Formula & System & Theory & Remark & Result \\
\hline
a free-standing (101) film of 6 cation layers cut from polar orthorhombic (Pmn21) HfO2 & indexed on a 3.4 × 5.1 × 3.8 Å cell, with 1 H2O taken up on each face per 26 Å² cell, faces named by its polarization as cut & r²SCAN+rVV10 & not checked against measurements; the film left that phase as it relaxed, and what it became depends on the search & change from the bulk in the spacing between cation layers 1 and 2 (counted from the polarization's positive face) 3.0 %; change from the bulk in the spacing between cation layers 2 and 3 (counted from the polarization's positive face) 2.7 %; change from the bulk in the spacing between cation layers 3 and 4 (counted from the polarization's positive face) 2.4 %; change from the bulk in the spacing between cation layers 4 and 5 (counted from the polarization's positive face) 2.5 %; change from the bulk in the spacing between cation layers 5 and 6 (counted from the polarization's positive face) 1.9 % \\
(110)-cut slab of alpha-PbO$_{2}$-type GeO$_{2}$ (Pbcn) with 4 cationic layers and vacuum on both sides & 2 adsorbed HF per face per 33 Å² surface unit cell, indices based on a 4.3 × 5.3 × 4.8 Å unit cell & r²SCAN+rVV10 & not checked against measurements & change from the bulk in the spacing between cation layers 1 and 2 (counted from the surface, mean of both faces) -0.1 %; change from the bulk in the spacing between cation layers 2 and 3 (counted from the surface, mean of both faces) -0.1 % \\